DFT results

Ba2TiTaO6 (Fm-3m, #225) by r2SCAN (remark: the magnetic order is undecided) -> magnetic moment 0.00 μB per atom
FeCoB2 (Pmn21, #31) by r2SCAN -> magnetic moment 0.33 μB per atom